DFT results

| crystal | system | method | remark | Al 2p3/2 BE (vs. E_vac of the adsorbate-free surface, one-point calibration to experiment) [eV] |
|---|---|---|---|---|
| bare a-Al2O3 | surface Al atom (bonded to 5 O; 3.0 Å below the adsorbate-free surface's top heavy atom) beside reacted ZnEt2 (split into C2H5Zn (on O) and C2H5 (on Al)), surface concentration Γ = 0.90 nm⁻² | PBEsol ΔSCF on r2SCAN+rVV10 geometries | its lab check passed, but had no case like this; one small patch, and a learned potential made the glass; its calibration, in a metal, may not carry over; other products may be lower | 79.77 |
| AlN (0001) face with adsorbed fluorine (F/top-layer Al atomic ratio = 0.75) | surface Al atom (bonded to 3 N, and to C of the adsorbate; 1.7 Å below the adsorbate-free surface's top heavy atom; one of 2 alike) beside intact adsorbed AlMe3, surface concentration Γ = 1.00 nm⁻² | r2SCAN ΔSCF on r2SCAN+rVV10 geometries | its lab check passed, but had no case like this; the slab has an unscreened polarization field; the slab's own field lowers the top's lines by roughly 0.55 eV against the substrate's; its calibration, in a metal, may not carry over; a bond of the surface opens | 79.90 |